Computed values

formula, symmetry, theory, result
La4SbTe7, #115, r2SCAN meta-GGA, ΔEf -1.59 eV per atom
Tb4InSe3, I4/mmm, r²SCAN+rVV10, B0 76 GPa